DFT results

HfO2(-111) (monoclinic, hydroxylated, 2.3 terminal OH nm⁻² + 2.3 bridging OH nm⁻²), surface Hf atom (bonded to 6 O, and to O of the adsorbate; 1.9 Å below the adsorbate-free surface's top heavy atom) beside the adsorbed product of the step O-Ta(NMe2)4* + H2O → O-Ta(NMe2)3(OH)* + HNMe2 (earlier: Ta(NMe2)5 binds at O-H and loses NMe2 as HNMe2), surface concentration Γ = 0.76 nm⁻² by PBEsol ΔSCF on r²SCAN+rVV10 geometries (remark: its lab check passed, but had no case like this; the product may have lower forms; less sure for a transition metal in a compound) → Hf 4f7/2 core-level shift with respect to the substrate line -0.02 eV